Calculated properties

## monoclinic ordered Hf0.5Ti0.5O2 (space group C2/m, monoclinic), (100) face, thickness t = 5.0 Å
PBEsol results
mean distance to the nearest neighbour: 1.959 Å
distance between the film's outermost nuclei: 3.861 Å
shortest distance between two atoms: 1.884 Å

## tetragonal Hf2CN (space group P4/mmm, tetragonal)
PBE results
density of states within about 0.2 eV of the Fermi level: 0.220 states/eV per atom
mean Fermi velocity: 8.964 10⁵ m/s

## rhombohedral ZrVN2 (zirconium vanadium nitride) (space group R-3m, rhombohedral)
LDA results
density of states within about 0.2 eV of the Fermi level: 0.500 states/eV per atom
mean Fermi velocity: 4.323 10⁵ m/s

## trigonal Cu3Mn9C2N (space group P-3m1, trigonal)
PBEsol results
density: 7.502 g/cm³
mean distance to the nearest neighbour: 2.035 Å
lattice constant a: 5.325 Å
lattice constant c: 6.518 Å
mean distance from N to its 6 nearest neighbours: 1.874 Å
mean distance from C to its 6 nearest neighbours: 1.886 Å

## orthorhombic Fe3Ni2 intermetallic (space group Immm, orthorhombic), (001) face, thickness t = 13.1 Å
PBEsol results
magnetic moment: 1.8 μB/atom

## orthorhombic HfZrTiN3 (hafnium zirconium titanium nitride) (space group Imm2, orthorhombic), neutral Ti vacancy defect, 30-atom supercell, elemental reference states
PET-MAD-S 1.6 (machine-learned potential) results
formation energy: 2.1 eV

## Sn2SiGe3 (space group Cm), (010) surface, 6.3 Å film, hydrogen-capped
PBEsol results
calculated smallest direct gap: 1.464 eV

## alpha-cristobalite-like carbon dioxide, (100) face, thickness t = 9.9 Å
PBE0@PBE results
electron affinity: 2.5 eV

## CsHClF (space group Ima2), S substituting for Cl, 1 in 8
PBEsol results
substitution energy: 3.2 eV

## In3AlN3P (space group Pm), neutral N vacancy (site 1 of 3), 32-atom cell
PBEsol results
mean outward shift of the defect site's first shell of neighbours: 0.210 Å
largest shift of a host atom: 0.521 Å

## monoclinic ordered In0.75Al0.25Sb0.5As0.5 (space group C2, monoclinic), Si incorporated on the Sb sublattice, with 12.5% silicon
LDA results
calculated gap between filled and empty levels: 0.000 eV

## HfZr2Se6 (hafnium zirconium selenide), P incorporated on the Se sublattice in a sheet, 1 of 24 replaced
PBEsol results
calculated widest gap near the Fermi level: 0.270 eV
calculated gap between filled and empty levels: 0.000 eV